* Pt3Zn2 (space group P4/mmm), (110) surface, 6.0 Å film: DFT (LDA) work function Φ 5.22 eV
* Ta2Ge (space group Pnma), Si substituting for Ge, 1 in 8: DFT-r2SCAN substitutional energy -0.61 eV
* MoSi2W (space group P4mm, no. 99): DFT-PBEsol electronic DOS in a window of about ±0.4 eV centered on the Fermi energy 0.323 states/eV per atom
* MgIrGe (space group P4/nmm), (001) surface, 12.3 Å film: HSE03 electronic DOS in a window of about ±0.2 eV centered on the Fermi energy 0.387 states/eV per atom